With HSE, we obtain for Li2CaMgBr5Cl in P1 (remark: doubtful: it includes the strain energy of another functional's geometry) an E_mix (ref. Li₂CaMgCl₆ and Li₂CaMgBr₆, both R3) of 0.622 meV/atom.